DFT results

Formula; System; Theory; Remark; Initial-state O 1s core-level binding energy shift relative to the O average in the defect-free film [eV]; Change in the atom's initial-state O 1s binding energy on introducing the defect [eV]
amorphous Ga2O3; "O atom (bonded to 3 Ga; 2.60 Å from the defect) at an O vacancy (charge +2; the missing O was bonded to 3 Ga; nearest metals Ga at 1.7 Å, Ga at 2.0 Å, Ga at 2.8 Å, Ga at 3.3 Å and Ga at 3.3 Å)"; r2SCAN meta-GGA; "not checked against measurements; a learned potential made the glass; includes a lasting rearrangement of the glass; without the cell's charged background, about 0.2 eV higher per unit of positive charge; with the core hole its sign may differ"; 0.43; 0.24
amorphous oxide of In and Zn in the atomic ratio 5:1; "O atom (bonded to 3 In; 3.27 Å from the defect) at interstitial H (charge +1; as a hydroxyl; nearest metals In at 2.4 Å, In at 2.6 Å, Zn at 2.8 Å, In at 2.8 Å and In at 2.8 Å)"; r2SCAN meta-GGA; "not checked against measurements; a learned potential made the glass; without the cell's charged background, about 0.2 eV higher per unit of positive charge; with the core hole its sign may differ"; -0.30; 0.14